DFT results

According to evGW@r2SCAN, Sr2BaPbTe4 (space group P2/m) has a computed band gap of 2.88 eV.
At the DFT (r2SCAN) level, In4PAs2Sb (space group I-4) shows a computed band gap of 0.17 eV.
According to DFT-PBEsol, Ge2SiSn (space group Pm) (uniaxial strain ε = -1% along [010]) has a computed band gap of 0.00 eV.
At the B3LYP level, O8Sc4Sn (space group C2/m) (lattice parameters set to Ga4SnO8 values) shows a computed band gap of 6.15 eV.